DFT results

Calculations on the reaction HfCl4 → HfCl3* + Cl* at a full inhibitor layer of (dimethylamino)trimethylsilane (bound by SiMe3(NMe2) + H* → SiC3H9* + C2H7N; 3.4 per nm²), less one molecule per cell, on amorphous InGaZnO4 with 6.9 OH per nm² (1.16 nm² cell, gas at 10 Pa) with transition-state theory on rev-vdW-DF2//r²SCAN+rVV10 (remark: not checked against measurements; from a constrained structure, not a true saddle; one patch of a glass that a learned potential made; the slab has a lower form; the top may be a constrained point on the way into the layer; with estimated vibrations) yield an Ea(from adsorbed state, 250 °C) in the Arrhenius rate law of 0.26 eV, a lg(k/s⁻¹) for the reaction starting from the adsorbed state, 250 °C of 9.6, a log10(k_rev/s⁻¹) at 250 °C of 0.4 and a log10(r_fwd / s⁻¹) per site at 250 °C, reverse reaction neglected of 0.3.

Calculations on Ga on N's site in wurtzite GaN (P63mc) (net spin 2 μB at charge 0 and 1 μB at charge -1) with r2SCAN (remark: such values missed their lab check) yield a full width at half maximum of the emission band at 0 K for hole capture at charge -1 of 0.36 eV.

Calculations on (cyclopentadienyl)tris(dimethylamido)hafnium adsorbed on a full inhibitor layer of trimethylamine (bound by NMe3 → C3H8N* + ½ H2; 3.4 per nm²), less one molecule per cell, on clean W(110) (1.48 nm² cell) with transition-state theory on r²SCAN+rVV10 (remark: not checked against measurements; with estimated vibrations) yield a molecular desorption activation energy from the local Arrhenius slope at 250 °C of 0.96 eV, a base-10 logarithm of the Arrhenius A factor for non-dissociative desorption in s⁻¹ at 250 °C of 19.1, a log10 of the molecular desorption rate constant in s⁻¹ at 150 °C of 7.6, a log10 of the molecular desorption rate constant in s⁻¹ at 250 °C of 9.8 and a log10 of the molecular desorption rate constant in s⁻¹ at 350 °C of 11.3.

With PBEsol ΔSCF on HSE06 geometries, we obtain for a Zn atom (bonded to 1 H at 1.80 Å and 3 O at 1.90 to 2.15 Å; bonded to the added H; 0.1 Å into the amorphous InGaZn4O7 from the interface) at an O vacancy with added 2 H (charge +2; 0.1 Å into the amorphous Al2O3 from the interface) in a stack of amorphous Al2O3/amorphous InGaZn4O7 heterostructure (remark: atoms' shifts narrowly missed their lab check; one small model of the interface; includes a wider rearrangement of the stack; atoms move off their sites) a Zn 2p binding energy shift relative to the average inside the defect-free amorphous InGaZn4O7 of 1.00 eV, a zinc 2p chemical shift excluding final-state screening, referred to the average photoemission line inside the amorphous InGaZn4O7 film without the defect of 1.21 eV and a final-state contribution to the Zn 2p core-level shift relative to the mean line inside defect-free amorphous InGaZn4O7 of -0.21 eV.

With ωB97M-V//r²SCAN+rVV10, we obtain for adsorption structure of CH4 on bare, non-hydroxylated m-HfO2(-111) (coverage 0.76 per nm², intact) a ΔE_ads (negative means binding) of -0.31 eV.

Calculations on As on the Si site (AsSi) in beta-Si3N4 (charge +1, no free-carrier scattering, 1e20 defects/cm³) with r²SCAN + T-matrix and Boltzmann transport (remark: this method missed its lab check on dopants that give free carriers; the defect's scattering is probably a little low; this method makes the pure crystal's conductivity far too high) yield an average phonon-defect scattering rate at 2 THz of 0.46 ns⁻¹, an average phonon-defect scattering rate at 3 THz of 4.1 ns⁻¹, an average phonon-defect scattering rate at 4 THz of 13 ns⁻¹, an average phonon-defect scattering rate at 6 THz of 110 ns⁻¹, an average phonon-defect scattering rate at 8 THz of 88 ns⁻¹ and an average phonon-defect scattering rate at 12 THz of 85 ns⁻¹.

With HSE06 on r²SCAN+rVV10 geometries, we obtain for Zn/V co-substituted wurtzite AlN with cation-site fractions of 33.3% Zn and 16.7% V (stress-free, one quasi-random Al24Zn16V8N48 cell) (remark: this method missed its lab check) a calculated bandgap (counting any defect levels) of 0.96 eV.

Calculations on an O atom (bonded to 3 Ga; 3.67 Å from the defect) at an O vacancy (charge +2; the missing O was bonded to 3 Ga; nearest metals Ga at 2.4 Å, Ga at 2.4 Å, Ga at 3.0 Å, Ga at 3.2 Å and Ga at 3.5 Å) in non-crystalline Ga2O3 with r2SCAN (remark: such values missed their lab check; a learned potential made the glass; includes a lasting rearrangement of the glass) yield a ¹⁷O C_Q of 5.43 MHz and an asymmetry ηQ of the quadrupole coupling tensor of 0.82.

With ωB97X-D3(BJ), we obtain for gaseous Si(OH)3(Si(OH)3) a permanent dipole moment of 0.12 D.

Calculations on free-standing TiO2 in the rutile structure (P42/mnm, (101) slab, thickness = 6 cation layers) (2×1 cell, with 2 HCl taken up on each face per 50 Å² cell) with one-shot HSE06 on r²SCAN+rVV10 orbitals and geometries (remark: this method missed its lab check; sensitive to the arrangement of H; the k-mesh can miss a band edge) yield an ionisation energy I from bulk Ev (mean of top and bottom faces) of 8.71 eV.

Calculations on the reaction MoO2Cl2 → MoO2Cl* + Cl* at a full inhibitor layer of ethanol (bound by EtOH → C2H5O* + H*; 5.1 per nm²), less one molecule per cell, on bare TiSi2 (C54) (001) (1.57 nm² cell) with rev-vdW-DF2//r²SCAN+rVV10 (remark: not checked against measurements; other bonds change too; the inhibitors move aside, over an unknown barrier; the slab has a lower form) yield a ΔEr for forming the adsorbed products from the non-interacting reactants of -2.13 eV.

Calculations on the step in which adsorbed CH3C(O)O and adsorbed O react to give adsorbed CH2C(O)O and adsorbed OH on Rh(111) with r²SCAN+rVV10//rev-vdW-DF2 (remark: the same calculation in rev-vdW-DF2 missed its lab check; the slab's lower magnetic state isn't used) yield an activation energy relative to the separately adsorbed reactants of 1.81 eV.

With HSE06 on r²SCAN geometries, we obtain for an In atom (bonded to 6 O at 2.12 to 2.32 Å) in amorphous indium gallium zinc oxide with an atomic ratio of In:Ga:Zn = 5:1:6 (defect-free, quenched sample 3) (remark: such values missed their lab check, which had only other elements; a learned potential made the glass) a QCC C_Q for In-115 of 194 MHz.

Calculations on SiH3 adsorbed on Mo(110) precovered with 7.1 F per nm² (1.12 nm² cell) with rev-vdW-DF2 (remark: the layer rearranges into a higher form than its reference, and a lower one may exist; an adsorbed state may be short-lived) yield a net adsorbate charge (Bader partitioning of the electron density) of -0.46 e, a Δφ on adsorption of -0.25 eV and a highest harmonic vibrational frequency of the adsorbate of 2143 cm⁻¹.

Calculations on TiN(111) with 1 ML O on the next N sites, H on 1/3 of the O, and adsorbed Cl2 (coverage 1.08 per nm², reacted: split into 2 × Cl (on Ti), 1 Cl-Cl bond opened) with vdW-DF2 (remark: not checked against measurements; an idealized termination; other products may be lower) yield a ΔE_ads, reactive, from the gas phase (exothermic < 0) of -4.30 eV.

Calculations on a-In-Ga-Zn-O (In:Ga:Zn = 2:1:1) containing an O_i defect (at a site where it rests at charge 0 as a peroxide ion, with O bonded to Zn at 2.09 Å, Zn at 2.13 Å, In at 2.36 Å, and O bonded to Ga at 1.95 Å, Zn at 2.08 Å, In at 2.36 Å, Fermi level at the conduction band minimum, against ½O2) with HSE06 (relaxed in HSE06) (remark: a learned potential made the glass; not checked against measurements, and a related check on crystals missed; one site in one model; includes a lasting rearrangement of the glass) yield an E_f (q = -2) of -1.09 eV.

With r²SCAN+rVV10//rev-vdW-DF2, we obtain for the reaction Cu(acac)* → Cu(CH3C(O)CHC(CH2)O)* + H* on Cu(111) (acac: acetylacetonate) (remark: the same calculation in rev-vdW-DF2 missed its lab check) a forward barrier Ea,fwd, referenced to the adsorbed reactant of 1.12 eV.

With HSE06-D3(BJ)//r²SCAN+rVV10, we obtain for the etch step (*O)2SiF2 + HCl(g) → (*O)SiClF2 + *OH (HCl breaking the Si-O back bond) on a-SiO2 with 4.1 F atoms/nm² (at the Si that starts bonded to F at 1.56, F at 1.58, O at 1.60 and O at 1.61 Å, whose 1.61 Å bond breaks, 1.45 nm² cell) (remark: not checked against measurements; one patch of a glass that a learned potential made; one site of one small amorphous model; the surface is metastable, as it has a lower form) an adsorption energy ΔE_ads of the unreacted species (more negative = more strongly bound) of -0.31 eV, an E(product) − E(separated reactants) of 0.19 eV and a reaction energy at the most favourable site found (product relative to separated reactants) of 0.07 eV.

Calculations on the reaction F* + H* → HF(g) (recombinative desorption) at the two atoms of one dimer (Si-F and Si-H) on otherwise H-covered Si(001)-2×1 (2.36 nm² cell) with HSE06-D3(BJ)//r²SCAN+rVV10 (remark: its k-points omit Γ, so the gap may be too wide; the saddle may be that of another motion) yield a calculated HOMO–LUMO gap of the thin slab at the TS (including surface states) of 1.70 eV.

Calculations on Ba5 Pb3 (I4/mcm, #140) (r2SCAN structure) with PBEsol + Boltzmann transport with a constant mean free path (remark: the same calculation in r2SCAN missed its lab check; the structure isn't fully relaxed; so anisotropic that a polycrystal's value can lie far from the mean) yield an ordinary Hall coefficient for B ∥ a and ωcτ ≪ 1 at 295 K (RH < 0 for electrons) of -66.5 ×10⁻¹⁰ m³/C, a RH (ordinary, B → 0, B ∥ c, T = 295 K, negative if electron-like) of 66.9 ×10⁻¹⁰ m³/C and an orientation-averaged normal Hall coefficient at 295 K (low field, negative for n-type conduction) of -22.0 ×10⁻¹⁰ m³/C.

With PBEsol on r²SCAN+rVV10 geometries, we obtain for a free-standing α-Al2O3(0001) slab (corundum, R-3c) with 8 cation layers (indexed on a 4.8 × 4.8 × 13.0 Å cell, with 2 HF taken up on each face per 20 Å² cell) (remark: not checked against measurements; sensitive to the arrangement of H) a vacuum-level difference ΔE_vac between the two sides (absolute value) of 1.47 eV.

With r2SCAN, we obtain for N at an interstitial site (N_i) in 4H-SiC (net spin 1 μB at charge 0 and 0 μB at charge -1, in a metastable form at charge 0) (remark: such energies were too low in their lab check) a vertical defect-to-conduction-band transition energy, initial charge -1 of 2.17 eV and a vertical emission energy for radiative hole capture at charge state -1 of 0.43 eV.

Calculations on an O atom (bonded to 4 In; 3.41 Å from the defect) at an O vacancy (charge +2; the missing O was bonded to 3 In; nearest metals In at 2.2 Å, In at 2.6 Å, In at 2.7 Å, In at 3.4 Å and In at 3.7 Å) in amorphous In2O3 with r2SCAN (remark: not checked against measurements; a learned potential made the glass; includes a lasting rearrangement of the glass; without the cell's charged background, about 0.2 eV higher per unit of positive charge; with the core hole its sign may differ) yield an initial-state contribution to the O 1s binding energy shift from the average over O atoms in the defect-free film of 0.51 eV and an O 1s binding energy shift in the initial-state approximation, relative to the same atom without the defect of 0.27 eV.

With r²SCAN+rVV10 on rescaled rev-vdW-DF2 geometries, we obtain for S in place of one Ru atom in the top plane of the Ru(10-10) surface (remark: the same calculation in rev-vdW-DF2 missed its lab check on pure metals; metastable, as the impurity lies lower away from the site) an incorporation energy of S in place of Ru (vs. gaseous H2S less H2 for S, crystalline Ru for the removed atom) of -1.34 eV and a segregation energy ΔE_seg referenced to a like site 4.6 Å beneath the surface (negative values favour this site) of -3.45 eV.